Formula, Space group, Case, Theory, Remark, Result, experimental value
In4Sc2O9, "Cm, no. 8", -, r2SCAN, doubtful: it includes the strain energy of another functional's geometry, formation energy per atom -2.42 eV/atom, -
tetragonal WSrO4, -, "molybdenum-for-tungsten substitution (Mo_W), 1 out of 4", HSEsol, -, theoretical max. energy gap near E_F 5.446 eV; theoretical E_LUMO − E_HOMO 5.446 eV, -
Ta2O5, Cmmm, "Nb substituting for Ta, 1 in 8", PBEsol, doubtful: it includes the strain energy of another functional's geometry, substitution energy 0.77 eV, -
As2Se3, "R-3m, no. 166", -, PBE+D3, -, formation energy per atom -0.13 eV/atom, "As2Se3 (phase not stated): formation enthalpy -102.51 kJ/mol (single crystal, 298.15 K)"